First-principles data

Within DFT-HSE06, an As dangling bond (backed by two Ga) with O in place of the As near the interface of Al2O3 on As-terminated GaAs(001) (0.7 Å into the GaAs from interface 1, the upper As-terminated (001) face of GaAs against Al2O3) (remark: one site in one model; one charge is only metastable; the defect moves or rebonds away from this site; the carrier is trapped on other atoms nearby; its depth differs with its charge; this method missed its lab check) is found to have an E_t − E_v (+2/+1), GaAs of -0.99 eV.
As at the Ga site near the GaAs(110) interface with HfO2 on top (depth 4.9 Å in GaAs from interface 2, the lower (110) GaAs face in contact with HfO2, bonded to 4 As) was studied in HISS (remark: one site in one model; the same calculation in HSE06 missed its lab check), where its E_t − E_v (+2/+1), GaAs equals 0.44 eV, its E_t − E_v (+1/0), GaAs equals 0.84 eV and its E_t − E_v (0/-2), GaAs equals 1.46 eV.